Computed values

| compound | symmetry | system | method | remark | Seebeck coefficient at 600 K (doping 1e+18 per cm³) [μV/K] | Seebeck coefficient at 600 K (doping 1e+19 per cm³) [μV/K] | Seebeck coefficient at 600 K (doping 1e+20 per cm³) [μV/K] | Seebeck coefficient at 600 K (doping 1e+21 per cm³) [μV/K] |
|---|---|---|---|---|---|---|---|---|
| SrPO3F (strontium monofluorophosphate) | P21/c | holes in the valence band | HSE06 + spin-orbit coupling | The holes are so heavy that they may hop rather than move in bands, which the calculation assumes | 824 | 626 | 428 | 230 |
| HfZrTiNi3PdAs4 | Pm | holes | HSE06 + spin-orbit coupling | - | -9 | -8 | 3 | 38 |
| La2 N2 S1 | C2/c | holes in the valence band | HSE06 + spin-orbit coupling | - | 680 | 482 | 286 | 111 |
| orthorhombic tungsten ditelluride | - | electron transport | HSE06 + spin-orbit coupling | - | -30 | -36 | -79 | -46 |
| Al2 Mg1 Se4 | R-3m | electron transport | HSE06 + spin-orbit coupling | - | -397 | -215 | -141 | -96 |
| monazite-type strontium chromate | - | holes in the valence band | HSE06 + spin-orbit coupling | The holes are so heavy that they may hop rather than move in bands, which the calculation assumes | 793 | 595 | 397 | 203 |
| hashemite (barium chromate) | - | holes in the valence band | r²SCAN + spin-orbit coupling | The holes are so heavy that they may hop rather than move in bands, which the calculation assumes | 823 | 625 | 427 | 234 |
| Nd2O2Se (neodymium oxyselenide) | P-3m1 | holes in the valence band | r²SCAN + spin-orbit coupling | - | 591 | 394 | 208 | 78 |